Computed values

rev-vdW-DF2 gives Ta in place of one Mo atom 3.1 Å below the Si-terminated tetragonal MoSi2(112) surface (remark: this method missed its lab check on pure metals) an E_sub (Ta replacing Mo, solid Ta and Mo as references) of 0.45 eV and an energy change on moving the impurity to this site from an equivalent site 5.0 Å below the surface of -0.06 eV.